Calculated properties

1. monoclinic hafnium dioxide (P2_1/c), Os-for-Hf substitution, net spin moment: 2 μB for charge 0, 1 μB for charge -1: HISS (remark: the host also self-traps holes; such values missed their lab check) full width at half maximum of the emission band at 0 K for hole capture at charge -1 0.53 eV
2. beta-Ga2O3 (C2/m), vacancy of O, on the O site with 3 Ga neighbours at a mean 1.87 Å, net spin 1 μB at charge +1 and 0 μB at charge 0, in a metastable form at charge +1: HSE06 hybrid DFT (remark: one charge is never the lowest (negative U); the host also self-traps holes; such values missed their lab check) full width at half maximum of the emission band at 0 K for hole capture at charge 0 0.50 eV
3. quartz (silicon dioxide) (P3_221), Si vacancy neighboring an O vacancy, net spin moment: 1 μB for charge -1, 0 μB for charge -2: HISS (remark: it has rearranged away from the named sites; such values missed their lab check) 0 K emission peak width (FWHM) for capture of a CBM electron by the -1 charge state 0.67 eV
4. 4H-SiC (P63mc), interstitial H next to interstitial N, net spin 1 μB at charge +1 and 0 μB at charge 0: HSE06 hybrid DFT (remark: such values missed their lab check) 0 K emission peak width (FWHM) for capture of a CBM electron by the +1 charge state 0.50 eV
5. β-silicon nitride, Ti interstitial, net spin moment: 1 μB for charge -1, 0 μB for charge -2: HISS (remark: one charge is never the lowest (negative U); a lower electronic state was found; such values missed their lab check) full width at half maximum of the emission band at 0 K for hole capture at charge -2 0.59 eV
6. m-zirconium oxide, Te-for-O substitution, 4-fold Zr-coordinated O site, mean distance 2.21 Å, total magnetic moment 1 μB for q = +5 and 0 μB for q = +4, metastable configuration for q = +5: r2SCAN meta-GGA (remark: it has rearranged away from the named sites; one charge is never the lowest (negative U); an unsure charge correction; such values missed their lab check) 0 K emission peak width (FWHM) for capture of a CBM electron by the +5 charge state 0.49 eV
7. silicon-I, Sb on a lattice site neighboring Au on a lattice site, net spin moment: 1 μB for charge +1, 2 μB for charge 0: r2SCAN meta-GGA (remark: the spin is unsure; such values missed their lab check) 0 K emission peak width (FWHM) for capture of a CBM electron by the +1 charge state 0.09 eV
8. orthorhombic disilicon dinitride oxide (Si2N2O) (Cmc2_1), Si vacancy, net spin moment: 1 μB for charge +1, 0 μB for charge 0: HSE06 hybrid DFT (remark: such values missed their lab check) 0 K emission peak width (FWHM) for capture of a CBM electron by the +1 charge state 0.66 eV
9. alpha-aluminium oxide (R-3c), Co interstitial, total spin moment of 0 μB in the +3 charge state and 1 μB in the +2 charge state, with a metastable structure in the +2 charge state: r2SCAN meta-GGA (remark: such values missed their lab check) 0 K emission peak width (FWHM) for capture of a CBM electron by the +3 charge state 0.80 eV
10. hexagonal gallium(III) nitride, Pt-for-Ga substitution, net spin moment: 3 μB for charge 0, 2 μB for charge -1: HSE06 hybrid DFT (remark: such values missed their lab check) full width at half maximum of the emission band at 0 K for hole capture at charge -1 0.34 eV
11. A-lanthanum(III) oxide, Mn-for-La substitution, total spin moment of 3 μB in the +1 charge state and 4 μB in the 0 charge state, with a metastable structure in the 0 charge state: DD-r²SCAN (remark: one charge is never the lowest (negative U); such values missed their lab check) 0 K emission peak width (FWHM) for capture of a CBM electron by the +1 charge state 0.64 eV
12. wurtzite AlN (P63mc), N on Al's site, net spin 1 μB at charge +3 and 0 μB at charge +2, in a metastable form at charge +2: DD-r²SCAN (remark: such values missed their lab check) 0 K emission peak width (FWHM) for capture of a CBM electron by the +3 charge state 0.59 eV
13. CuAu-I ordered InGaAs2, Pt-for-Ga substitution, net spin moment: 1 μB for charge 0, 0 μB for charge -1: HISS (remark: such values missed their lab check) 0 K emission peak width (FWHM) for capture of a CBM electron by the 0 charge state 0.10 eV, full width at half maximum of the emission band at 0 K for hole capture at charge -1 0.11 eV
14. HfZrO4 (Pc), Cu on Hf's site, net spin 3 μB at charge 0 and 2 μB at charge -1: HSE06 hybrid DFT (remark: the same atoms are lower as another defect; the spin is unsure; such values missed their lab check) 0 K emission peak width (FWHM) for capture of a CBM electron by the 0 charge state 0.49 eV
15. zircon-type hafnium orthosilicate, Hf vacancy, net spin moment: 1 μB for charge -3, 0 μB for charge -4: HSE06 hybrid DFT (remark: one charge is never the lowest (negative U); such values missed their lab check) 0 K emission peak width (FWHM) for capture of a CBM electron by the -3 charge state 0.64 eV